Calculated properties

crystal, space group, functional, remark, energy of mixing from Sc and Li in the Fm-3m structure [meV/atom]
LiSc, P4/mmm, PET-OMat-S (machine-learned potential), doubtful: the cell and its end members may not have kept one structure, 215.3